{"formula": "Sr₄As₂ClBr", "sg": "P2/m, no. 10", "xc": "v2-sregTM", "hole mass (harmonic mean over directions) [m_e]": 0.698}
{"formula": "TiSnSi₂O₈", "sg": "Pmmm, no. 47", "xc": "revTPSS", "hole mass (harmonic mean over directions) [m_e]": 1.767}
{"formula": "Rb5K3Th2Se8", "sg": "P1", "xc": "DFT-PBEsol", "remark": "doubtful", "hole mass (harmonic mean over directions) [m_e]": 1.313}
{"formula": "Pb₂Mg₂As₂O₈ClF", "sg": "C2, no. 5", "xc": "DFT-r2SCAN", "remark": "doubtful", "hole mass (harmonic mean over directions) [m_e]": 3.097}